{"formula": "As in place of Ge or Si at the interface of Si0.5Ge0.5 on Si(110)", "case": "1.19×10¹⁴ per cm²", "xc": "r2SCAN", "remark": "the alloy is an ordered stand-in", "segregation energy from bulk Si [eV]": 0.01, "bulk-to-interface segregation energy ΔE_seg (Si0.5Ge0.5 bulk reference) [eV]": -0.02, "site energy inside Si0.5Ge0.5 with respect to that inside Si [eV]": 0.02}
{"formula": "Pm-3m HfIr3(111) on P63/mmc Sc2O2S(0001)", "xc": "r2SCAN+rVV10 with HSE06 band edges", "remark": "this method failed a lab check: a barrier's change between two metals on one substrate", "barrier height Φ_Bn [eV]": 1.16, "barrier height Φ_Bp [eV]": 2.08}
{"formula": "film of Ru (0001) on scheelite-structured BaWO4 (101)", "xc": "r2SCAN+rVV10", "remark": "this method failed a lab check: a work of adhesion's change between two substrates", "ideal work of separation [J m⁻²]": 0.68, "W_ad (capped at 2γ_metal) [J m⁻²]": 0.68, "contact angle θ [degrees]": 142}
{"formula": "film of crystalline NbZrN2 on a-ZrO2, with 4.5 O/nm² at the interface", "xc": "r2SCAN", "remark": "a learned potential made the glass; this method failed its lab check", "eWF [eV]": 4.273}